With HSE06 hybrid DFT, we obtain for ZnSnP₂(101) [I-42d] on top of CdSnP₂(101) [I-42d], lattice match 3 (remark: not checked against measurements) a valence band offset ΔEv (positive if lower in CdSnP₂) of 0.06 eV and a conduction band offset ΔEc (positive if lower in CdSnP₂) of 0.58 eV.
Calculations on the AlP/In₀.₈₁₂₅Al₀.₁₈₇₅P heterojunction, coherently strained to (001)-oriented GaAs with HSE06 + spin-orbit coupling yield a conduction band offset ΔEc (positive if lower in AlP) of 0.394 eV, a valence band offset ΔEv (positive if lower in In₀.₈₁₂₅Al₀.₁₈₇₅P) of -0.407 eV, a calculated band gap of AlP of 1.886 eV and a calculated band gap of In₀.₈₁₂₅Al₀.₁₈₇₅P of 1.874 eV.
With r²SCAN with hybrid band edges, we obtain for a film of a-Zr₀.₉Hf₀.₁O₁.₇₁N₀.₁₉ on AlGaAs₂ (remark: a learned potential made the glass; this method failed its lab check) a conduction band offset (Zr₀.₉Hf₀.₁O₁.₇₁N₀.₁₉ relative to AlGaAs₂) of 0.636 eV and a valence band offset (hole barrier) of 2.348 eV.
With r²SCAN with HSE06 band edges, we obtain for the NiP/GaP(110) interface (remark: this method failed its lab check) an electron barrier height of 1.22 eV and a hole barrier height of 1.01 eV.